| crystal | symmetry | case | theory | remark | result | measured |
|---|---|---|---|---|---|---|
| FeB-type NiY | - | (0 1 0) surface, 6.1 Å slab | CHGNet 0.3.0 (machine-learned potential) | - | E_surf 0.89 J/m² | - |
| GeN₂OSi | Cm | - | DFT (PBE) | - | a-axis length 10.27 Å; cell parameter along the b axis 3.006 Å; unit cell dimension c 4.822 Å; density 3.636 g/cm3; average nearest-neighbour interatomic distance 1.712 Å; lattice angle β of the conventional cell 117.4 ° | - |
| N₃TiZr₂ | P2/m | neutral C at an interstitial site (Cᵢ), 24-atom supercell, elemental reference states | optB86b-vdW | doubtful: it includes the strain energy of another functional's geometry | ΔEf 3.48 eV | - |
| AuCdSn₂ | P3̄m1 | - | DFT (PBEsol) | - | Debye temperature from elastic constants 160.7 K | - |
| HfZrO₄ (HZO) | Pc | neutral O vacancy (V_O) (site 2 of 4), supercell size: 24 atoms | DFT-LDA | - | theoretical width of the largest electronic gap close to EF 2.316 eV; theoretical E_LUMO − E_HOMO 1.106 eV | - |
| InGa2B3N3P3 | P31m | - | DFT (PBE) | - | atomic volume 12.7 A^3/atom | - |
| S₂SeSn₂Te | P3m1 | Bi at the Te position (Bi_Te), at a (0001) biaxial strain of -2% (ordered structure's axes), site fraction 1/4 | PBE+D3(BJ) | - | unit cell dimension c 12.71 Å; average distance from the dopant site to its 3 nearest neighbors 2.981 Å; volumetric strain based on volume per atom 2.693 % | - |
| HgMgS₂ | P4/mmm | (1 1 0) surface, 8.0 Å slab | DFT (PBEsol) | - | work function 4.84 eV | - |
| PbCrO4 | Cmmm | (010) surface, 6.7 Å film | DFT (PBEsol) | - | mean density of states in a window of roughly ±0.2 eV centred on EF 0.430 states/eV per atom; degree of spin polarisation around EF 81.91 %; maximum local spin moment 1.844 μ_B | - |
| Si₅Sn | P3m1 | - | PET-OMat-S (machine-learned potential) | - | E_form 0.11 eV atom⁻¹ | - |
| Fe₅Ni₄Pt | P4/mmm | - | PET-OMat-S (machine-learned potential) | - | lowest optical-branch frequency at the BZ center (negative for an imaginary mode) 57.75 cm⁻¹ | - |
| TiTaC2 | R-3m | (11-20) surface, 6.2 Å film | DFT (PBEsol) | - | average nearest-neighbour interatomic distance 2.082 Å; slab thickness between the outermost nuclei 4.623 Å; shortest interatomic contact 2.045 Å | - |
| SnWO4 | I41md | - | r2SCAN meta-GGA | doubtful: the cell and its end members may not have kept one structure | energy relative to the composition-weighted average of SnO₂ and WO₂ in their P42/mnm forms 142.6 meV per atom | - |
| alpha-tin monoxide | P4/nmm | 2D slab, 1-layer-thick film | vdW-DF-C09 | - | theoretical minimum direct energy gap 3.193 eV | bulk SnO (P4/nmm): smallest direct gap = 2.5 eV |
| B₃P₂Sb | P3m1 | - | HSE06@PBE | - | theoretical bandgap 0.87 eV | - |
| AlNaSi | - | (100)-cut slab, ≈8 Å thick, Al → Tl substitution at the outermost Al sites | r2SCAN meta-GGA | - | mean density of states in a window of roughly ±0.2 eV centred on EF 0.357 states/eV per atom | - |
| beta-copper(I) chloride | - | (101̄0) surface, 13.2 Å slab | DFT (PBE) | doubtful: the cells may differ in a second way, such as a distortion that only some of them made, so their differences needn't come from the stated change | CBM depth below vacuum 4.25 eV | - |
| HfO₈Si₂Zr | I4̄m2 | N at the O position (N_O) (site 1 of 2), with 4.17% nitrogen | DFT (PBE) | doubtful | maximum local spin moment 0.521 μ_B | - |
| SSe₂Sn₂Te | P2/m | - | HSE06 hybrid DFT | doubtful: the step to a band edge, which was taken from another method's bands, may not hold here | theoretical minimum direct energy gap 0.660 eV | - |
| CaMn₂Se₄ | Fd3̄m | - | PW91 | not the ground state; doubtful: it includes the strain energy of another functional's geometry | E_form -0.73 eV atom⁻¹ | - |
| AgBP₂S₆ | C2 | 2D slab, 2-layer | rVV10 | - | CBM depth below vacuum 4.66 eV | - |
| Ge₃SiSn₂ | P3m1 | - | DFT (PBE) | - | mean density of states in a window of roughly ±0.4 eV centred on EF 0.083 states/eV per atom | - |
| La₂Pd₂SnZn | Pc | neutral Sn vacancy (V_Sn), 24-atom supercell, elemental reference states | r2SCAN meta-GGA | doubtful: it includes the strain energy of another functional's geometry | ΔEf 1.81 eV | - |
| AsPTa | C2/m | - | MACE-MPA-0 (machine-learned potential) | without LO-TO splitting | highest Γ-point phonon frequency 370 cm⁻¹ | - |